PW91 gives magnesium tin nitride (MgSnN2) (R3m, no. 160) a lowest optical phonon at the zone centre (negative if imaginary) of 125.2 cm⁻¹.
PET-OMat-S (machine-learned potential) gives SnSi2Ge3 (I-4m2, no. 119) a lowest optical phonon at the zone centre (negative if imaginary) of 61.83 cm⁻¹.
GGA-PBEsol predicts that cubic perovskite cesium calcium chloride (Pm-3m, no. 221) has a lowest optical phonon at the zone centre (negative if imaginary) of 43.91 cm⁻¹.
PET-OMat-S+D3(BJ) (machine-learned potential) predicts that Al4N3P (P-6m2) has a lowest optical phonon at the zone centre (negative if imaginary) of -413.2 cm⁻¹.
SevenNet-0 (machine-learned potential) predicts that Li2SnMoO6 (R-3) has a lowest optical phonon at the zone centre (negative if imaginary) of 68.20 cm⁻¹.
GGA-PBEsol predicts that orthorhombic magnesium silicon nitride has a lowest optical phonon at the zone centre (negative if imaginary) of 212.1 cm⁻¹.
MACE-MPA-0 (machine-learned potential) gives In3PAs2 (Pmm2, no. 25) (+2% biaxial strain in the (001) plane) a lowest optical phonon at the zone centre (negative if imaginary) of 40.79 cm⁻¹.
GGA-PBEsol predicts that RuPt (P4/mmm, no. 123) (+1.6% biaxial strain in the (001) plane, other dimensions held) has a lowest optical phonon at the zone centre (negative if imaginary) of 153.8 cm⁻¹.
SevenNet-l3i5 (machine-learned potential) predicts that CaMnF4 (I4/mcm, no. 140) (-1.2% biaxial strain in the (001) plane) has a lowest optical phonon at the zone centre (negative if imaginary) of -80.00 cm⁻¹.
MACE-MPA-0 (machine-learned potential) predicts that Ba2TiRuO6 (P4/mmm) has a lowest optical phonon at the zone centre (negative if imaginary) of -174.1 cm⁻¹.
GGA-PBE gives Ge7Sn (P3m1) (-1.5% biaxial strain in the (0001) plane) a lowest optical phonon at the zone centre (negative if imaginary) of 39.53 cm⁻¹.
LDA gives Ag2SnBr6 (Fm-3m, no. 225) a lowest optical phonon at the zone centre (negative if imaginary) of -110.1 cm⁻¹.
GGA-PBEsol gives a 2D sheet of indium monoselenide (InSe) a lowest optical phonon at the zone centre (negative if imaginary) of 36.43 cm⁻¹.
PBEsol+D3(BJ) predicts that wurtzite gallium arsenide (on the lattice of AlAs) has a lowest optical phonon at the zone centre (negative if imaginary) of 52.64 cm⁻¹.
SevenNet-l3i5 (machine-learned potential) predicts that HfCoSi2 (Pmma, no. 51) has a lowest optical phonon at the zone centre (negative if imaginary) of 68.71 cm⁻¹.
PET-MAD-S 1.6 (machine-learned potential) predicts that Pb3GeSi2N8 (Pm, no. 6) has a lowest optical phonon at the zone centre (negative if imaginary) of -212.9 cm⁻¹.
GGA-PBEsol gives rocksalt titanium nitride (Fm-3m, no. 225) (+2% uniaxial strain along [001]) a lowest optical phonon at the zone centre (negative if imaginary) of 474.8 cm⁻¹.
GGA-PBE gives SrZrSb2 (R-3m, no. 166) a lowest optical phonon at the zone centre (negative if imaginary) of 100.6 cm⁻¹.
GFN1-xTB (tight binding) predicts that SnSi3C4 (Amm2) (-0.8% uniaxial strain along [100]) has a lowest optical phonon at the zone centre (negative if imaginary) of 140.4 cm⁻¹.
MACE-MPA-0 (machine-learned potential) predicts that FeRe2CSn (P4/mmm, no. 123) (remark: not the ground state) has a lowest optical phonon at the zone centre (negative if imaginary) of 17.74 cm⁻¹.
r²SCAN predicts that Rh3Si2 (P-3m1, no. 164) (-1% biaxial strain in the (0001) plane) has a lowest optical phonon at the zone centre (negative if imaginary) of 181.0 cm⁻¹.
MACE-MPA-0 (machine-learned potential) predicts that Sn2CGe (Pmn2_1, no. 31) has a lowest optical phonon at the zone centre (negative if imaginary) of 59.70 cm⁻¹.
GGA-PBE predicts that cubic calcium zirconate (Pm-3m, no. 221) has a lowest optical phonon at the zone centre (negative if imaginary) of -171.5 cm⁻¹, a mean electronic relative permittivity of 4.644, a long-wavelength refractive index (mean over directions) of 2.155 and a birefringence (extraordinary less ordinary index) of 0.000. Experiment gives CaZrO3 (orthorhombic perovskite, Pnma) a refractive index of 2.05 (at 589 nm, least principal value).
MACE-MPA-0+D3(BJ) (machine-learned potential) gives zirconium germanate (ZrGeO4) (P4/nbm, no. 125) a lowest optical phonon at the zone centre (negative if imaginary) of 142.2 cm⁻¹.